Calculated properties

crystal & symmetry & functional & electrons per atom (filled shells, Tb 5d) & band centre from the Fermi level (filled shells, Tb 5d) [eV] & electrons per atom (filled shells, Ni 3d) & band centre from the Fermi level (filled shells, Ni 3d) [eV] & electrons per atom (filled shells, B 2p) & band centre from the Fermi level (filled shells, B 2p) [eV] \\
\hline
Tb3Ni13B2 & P6/mmm & r2SCAN & 2.3 & -2.96 & 8.8 & -2.08 & 2.7 & -4.47 \\